First-principles data

crystal, space group, functional, incompressibility [GPa]
LiNi2O4, #74, r²SCAN+U, 148
MoPt4, I4/m, r2SCAN meta-GGA, 286
ThCr2Si2-type PrNi2As2, I4/mmm, r2SCAN meta-GGA, 112
Cu2HgSiS4, #121, r²SCAN+rVV10, 85
Sc4In2O9, #165, r²SCAN+rVV10, 189
tristrontium silicate, #130, r2SCAN meta-GGA, 63
CoNiGa2, #123, r2SCAN meta-GGA, 179
KZn4P3, #166, r²SCAN+rVV10, 59
In3Se2, #166, r²SCAN+rVV10, 32
Cs2AgSbBr6 double perovskite, Fm-3m, r²SCAN+rVV10, 29
LaCuTe2, #14, r2SCAN meta-GGA, 50
Rb3Li2Sn9, #71, r2SCAN meta-GGA, 27
CeTi2O6, #15, r²SCAN+rVV10, 160
SrTi(AsO4)2, C2/m, r2SCAN meta-GGA, 64
CaPbTe2, #123, r²SCAN+rVV10, 44
PrThPd6, #225, r2SCAN meta-GGA, 138
Ti4Ga2CN, #164, r2SCAN meta-GGA, 159
HgSH, #14, r²SCAN+rVV10, 17
InAl3Sb4, P-43m, r²SCAN+rVV10, 54
La3Pd4Zn7, C2/m, r2SCAN meta-GGA, 89
Li4V3OF11, #1, r²SCAN+U, 67
Sc5As4Te, Immm, r²SCAN+rVV10, 89
Sc2O2Se, P63/mmc, r2SCAN meta-GGA, 138
Al4GeO7, #31, r2SCAN meta-GGA, 59
HfVMo, #74, r2SCAN meta-GGA, 184
Ca4Pd5P5, #63, r²SCAN+rVV10, 103
GaSiTe, #166, r2SCAN meta-GGA, 25
Ni3CuBe2, P4/mmm, r²SCAN+rVV10, 203
Mn2SiB2, Cmmm, r2SCAN meta-GGA, 176
Ni3In4, C2/m, r2SCAN meta-GGA, 89
BaMnTeO6, #163, r2SCAN meta-GGA, 104
Sc3AlSi2, #63, r2SCAN meta-GGA, 95